| Formula | Symmetry | Theory | Worst-axis ρ<sub>0λ</sub> [×10⁻¹⁶ Ω m²] |
|---|---|---|---|
| LaAuGa3 | I4mm | r²SCAN | 23.9 |
| Sr2PtSi3 | Fmmm | r²SCAN | 64.5 |
| In<sub>3</sub>Mg<sub>9</sub>Ba<sub>2</sub> | C2/c | r²SCAN | 43.0 |
| TaYB<sub>4</sub> | P6/mmm | r²SCAN | 28.9 |